Computed values

Formula & Symmetry & Case & Theory & Remark & Result \\
\hline
SnPtRhSc & I-4m2, no. 119 & - & BEEF-vdW & - & mean Fermi speed 2.566 10⁵ m/s \\
Pd4TiSc3 & I4/mmm, no. 139 & biaxial ε_∥ = +1%, (001) plane & r²SCAN & - & volume 18 Å³/atom \\
ordered Al3Te3.5Se0.5 & Pm, no. 6 & P = 0.5 GPa & BEEF-vdW & doubtful: the average over energy may be far from the value at the Fermi level itself, and can even change the other way & mean density of states in a window of roughly ±0.4 eV centred on E_F 0.198 states/eV per atom \\
Sn6InCu & R-3, no. 148 & -3.6% [1-100] uniaxial strain, lateral dimensions fixed & LDA & - & mean density of states in a window of roughly ±0.2 eV centred on E_F 0.461 states/eV per atom; axial stress under uniaxial loading (tensile positive) -3.579 GPa \\